RPBE on r2SCAN geometries run on hexagonal TiB₂ in P6/mmm, Rh_B center, chemical-potential range limited by precipitation of the pure elements or by vacancies forming spontaneously, without other compounds as competing phases (remark: not checked against measurements; may not be converged with the cell's size) finished: solution energy (Ti-rich, Rh from bulk Rh) = 4.06 eV, solution energy (B-rich, Rh from bulk Rh) = 5.61 eV
r2SCAN+rVV10//rev-vdW-DF2 run on the reaction Cu(dmap)2(g) → Cu(s) + Hdmap(g) + CH3N(CH3)CH2C(CH3)O(g), Hdmap: 1-dimethylamino-2-propanol, dmap: 1-dimethylamino-2-propoxide (remark: this method missed its lab check, putting depositions too far uphill) finished: electronic reaction energy = -0.34 eV, reaction free energy with each gas at 1 bar (200 °C) = -1.45 eV, reaction free energy with each gas at 1 bar (300 °C) = -1.67 eV, reaction free energy with each gas at 1 bar (400 °C) = -1.89 eV
DFT-r2SCAN run on cubic TiRu in Pm3̄m, Clᵢ center, Cl absorbed from Cl₂ gas into its preferred site, coordinated to 2 Ru and 4 Ti (remark: not checked against measurements) finished: solution energy (without zero-point energy) = 5.07 eV, solution energy (with zero-point energy) = 5.12 eV
r2SCAN+rVV10 run on monolayer NbOCl₂ in the NbOI₂ structure, biaxial strain: -1%, starting geometry for relaxation: polar (remark: not checked against measurements) finished: valence band maximum relative to the vacuum above (at S) = -6.314 eV, conduction band minimum relative to the vacuum above (at Y) = -5.275 eV
DFT-r2SCAN run on melt-quenched amorphous InGaZnO₄ (quench rate 3 K/ps), Ga atom (bonded to 4 O; 3.04 Å from the defect) at an O vacancy with one H 2.3 Å away (charge -1; as H on metal; the missing O was bonded to 2 In and 1 Ga; the metals nearest to the vacant site are Ga at 1.4 Å, In at 1.8 Å, In at 2.2 Å, Ga at 3.3 Å and Zn at 3.5 Å) (remark: such values missed their lab check; a learned potential made the glass; metals trap two of the electrons, and in HSE06 such forms are almost never as stable as charge +1) finished: quadrupole coupling C_Q of ⁷¹Ga = -25.9 MHz, field-gradient asymmetry η = 0.79
HSE06 ΔSCF on r2SCAN geometries run on β-Si₃N₄, (Hf_Si–P_Si) defect complex, charge -1, atom: Hf with 5 N at 2.01 to 2.30 Å, part of the defect (remark: such values missed their lab check, which had only other elements; the frozen core may make Hf's shifts 10 to 20% too large) finished: core-level Hf 4f binding-energy shift (relative to Hf on Si's site at charge 0) = -0.07 eV
DFT-HSE06 run on ferroelectric NbLiO₃ in R3c, In_Nb center (remark: the host's gap is unsure) finished: transition level above valence band (0/-2) = 1.50 eV, transition level below conduction band (0/-2) = 3.63 eV
rev-vdW-DF2 run on Ru(dmpd)2 adsorbed on Ru(0001) precovered with 0.6 dmpd per nm², 1.59 nm² cell, dmpd: 2,4-dimethylpentadienyl finished: shortest bond from adsorbate C to surface Ru = 2.16 Å, shortest bond from adsorbate H to surface Ru = 2.01 Å, longest Ru-C bond length within the adsorbate = 2.36 Å, longest C-C bond length within the adsorbate = 1.52 Å, longest C-H bond length within the adsorbate = 1.16 Å
DFT-r2SCAN run on monoclinic ZrO₂ in P2₁/c, (Al_Zr–Si_Zr) defect complex, charge -1, C1 symmetry, local vibrational mode: the highest of 3 (remark: its lab check passed, but had no case like this) finished: isotope shift of the harmonic wavenumber (³⁰Si in place of ²⁸Si at the defect's Si) = -10.4 cm-1
harmonic transition-state theory on r2SCAN+rVV10//rev-vdW-DF2 run on the reaction Ir(acac)3* → Ir(acac)2* + acac* on Ir(211) precovered with 1.1 acac per nm², 1.82 nm² cell, acac: acetylacetonate (remark: the same calculation in rev-vdW-DF2 missed its lab check on clean surfaces' barriers; DFT didn't follow the whole path; may be too fast, as any rise to the separated fragments isn't counted) finished: log10 of the forward rate constant in s⁻¹ (200 °C) = -0.2, log10 of the forward rate constant in s⁻¹ (300 °C) = 2.1, log10 of the forward rate constant in s⁻¹ (400 °C) = 3.8
DFT-r2SCAN run on LiF in Fm-3m, (211) surface, 15.5 Å slab, relaxed in the 1×1 cell, cut between atomic planes 0.81 Å apart, with Li and F outermost on both sides, for the F atom 2.03 Å below the outermost atom (remark: the clean faces are a reconstruction, which may need heat to form) finished: outward displacement from the bulk site = 0.01 Å, lateral displacement from the bulk site = 0.03 Å, Bader charge = -0.91 e, shortest F-Li distance = 1.882 Å
DFT-PBEsol run on (101) surface of α-cristobalite SiO₂ with 4.9 Q³ silanols/nm², band of the Si-O stretch of OH bonded to Si (mixed with the motion of the slab's own bonds; the lower in wavenumber of 2 such; one mode per cell) at the reacting site after the step O-SiMe3* + AlMe2(OiPr) → O-AlMe(OiPr)* + SiMe4 (earlier: SiMe3(NMe2) binds at O-H and loses NMe2 as HNMe2), A_cell = 1.6 nm² (remark: the product may have lower forms) finished: mean length of the stretching bonds = 1.637 Å
r2SCAN+rVV10 run on wurtzite ZnO containing 25 at.% calcium relative to total cations, (0001) film, 0% biaxial strain, one Zn₃₆Ca₁₂O₄₈ SQS, lowest-barrier unconstrained switching path found, 48 f.u. finished: volume per cation site (at the transition state) = 26.03 Å³, c/a ratio (at the transition state) = 1.570, theoretical band gap (at the transition state) = 1.9 eV
DFT-r2SCAN run on P-4m2 GaAlAs₂ with 3.4×10²⁰ S atoms/cm³ occupying 1.56% of the As positions, periodically doped ordered alloy, neutral impurities, r2SCAN cell parameters from before doping, excluding SOC (remark: the same calculation in HSE06 missed its lab check; the sampled k-points may miss some valleys) finished: Fermi level above the valence band edge = 1.767 eV, rise of the absorption edge = 0.275 eV, optical effective mass of the electrons = 0.279 m_e, unscreened plasma energy = 1.30 eV
r2SCAN+rVV10 run on Si(100)-(2×1), with one I on each dimer atom, etch step (*Si)2(*SiI)SiI + NH3(g) → (*Si)2(*SiI)Si(NH2) + HI(g) (NH3 replacing I), 1.18 nm² cell (remark: includes the strain of a crowded layer; its k-points omit Γ, so the gap may be too wide) finished: theoretical gap of the thin slab with its surface states (before the step) = 1.40 eV, theoretical gap of the thin slab with its surface states (after the step, with any gaseous product gone) = 1.40 eV
r2SCAN with half a core hole run on amorphous InGaZnO_x (In/Ga/Zn molar ratio 1/3/6), O atom (neighbours Ga at 1.82 Å (which has 4 O), Zn at 1.98 Å (4 O), In at 2.06 Å (4 O)), sample 7, generated by quenching, no defect introduced, smeared by 1 eV, energy axis anchored to the peak position measured for ZnO (remark: such values missed their lab check; a learned potential made the glass) finished: onset of the O K-edge absorption (where the cross-section reaches 0.25 Mb) = 531.83 eV, centroid of the O K-edge absorption (over 528 to 548 eV) = 538.75 eV, peak energy of the O K-edge absorption (the only peak) = 536.0 eV
HISS + transition-state theory with a kT/h prefactor run on near-interfacial V_O center in the SiO₂ (amorphous)/β-Ga₂O₃(2̄01) stack, 1.7 Å into the β-Ga2O3 from interface 1, total charge 0, reaction: the O vacancy + H2 → 2 H on its cations (remark: one path at one site in one model; not checked against measurements) finished: log10 of the zero-point-corrected forward rate per second (at 125 °C) = 1.3, log10 of the zero-point-corrected forward rate per second (at 400 °C) = 6.3, log10 of the zero-point-corrected reverse rate per second (at 125 °C) = -16.2, log10 of the zero-point-corrected reverse rate per second (at 400 °C) = -4.1
rev-vdW-DF2 run on bare SnO₂(110) in the rutile structure, ordered monolayer of the carboxylic acid C19H38O2 (R-COOH → RCOO* + H*, R = octadecyl, H* on a surface anion), surface density 3.11 molecules per nm², 2 in each cell (remark: sensitive to the slab's thickness) finished: number of gauche bonds in the tails = 0 per cell, mean number of bonds to the surface = 1.5 per molecule, mean bond length from the molecule's O to the surface's Sn = 2.16 Å
r2SCAN+rVV10 run on non-polar orthorhombic (Pbcn) HfO₂ with La on 6.25% of the cation sites, compensating vacancies on 1.56% of the O sites and uncompensated vacancies on 1.56% of the O sites, zero external stress, random alloy modelled by one Hf₃₀La₂O₆₂ SQS (remark: not checked against measurements) finished: shortest edge of the pseudocubic cell = 4.956 Å, middle edge of the pseudocubic cell = 5.213 Å, longest edge of the pseudocubic cell = 5.677 Å
PBE0-D3(BJ)//ωB97X-D3(BJ) run on the gas-phase dissociative ionization e⁻ + NbCl5(C2H4) → NbCl4(C2H4) + Cl⁺ + 2 e⁻ (remark: not checked against measurements) finished: thermochemical threshold energy at 0 K = 15.79 eV
LAK on r2SCAN geometries run on In-Zn-O in the amorphous phase (In:Zn at. ratio 1:1), O atom (bonded to 1 In and 2 Zn; 3.33 Å from the defect) at an O vacancy with one H 2.0 Å away (charge -1; as H on metal; the missing O was bonded to 1 In and 3 Zn; the metals nearest to the vacant site are In at 1.6 Å, Zn at 1.9 Å, Zn at 2.1 Å, Zn at 2.6 Å and Zn at 3.3 Å) (remark: such values missed their lab check; a learned potential made the glass; it may ionize in a larger cell; metals trap two of the electrons, and in HSE06 such forms are almost never as stable as charge +1) finished: quadrupole coupling C_Q of ¹⁷O = 3.38 MHz
r2SCAN+rVV10 run on free-standing (011) slab of polar orthorhombic (Pca21) Hf₀.₅Zr₀.₅O₂ with 8 cation layers, polar axis: c, ordering: alternate Hf and Zr planes, adsorbate loading per face: 1 HCl per 37 Å² (remark: not checked against measurements; it may have no barrier to the lower form; sensitive to the arrangement of H; only metastable; the k-mesh can miss a band edge) finished: ionisation energy (polarization's positive face) = 6.24 eV, electron affinity (polarization's positive face) = 3.36 eV
binary-encounter-Bethe (BEB) theory on G0W0 levels//ωB97X-D3(BJ) run on gaseous TiEtCl2, name: dichloro(ethyl)titanium (remark: not checked against measurements) finished: total electron-impact ionization cross section at 70 eV = 16.7 Å², total electron-impact ionization cross section at 100 eV = 16.1 Å², total electron-impact ionization cross section at 200 eV = 12.6 Å², total electron-impact ionization cross section at 500 eV = 7.36 Å², total electron-impact ionization cross section at 1000 eV = 4.44 Å²
DFT-HSE06 run on an O vacancy near the interface of SiO2 on Si0.75Ge0.25(110) strained to Si, 0.3 Å into the amorphous SiO2 from interface 1 (remark: one site in one model; one charge is only metastable; includes a wider rearrangement of the stack; this method missed its lab check) finished: transition level above valence band of Si0.75Ge0.25 (0/-1) = 2.62 eV, transition level above valence band of Si0.75Ge0.25 (0/-2) = 1.79 eV, transition level above valence band of Si0.75Ge0.25 (-1/-2) = 0.96 eV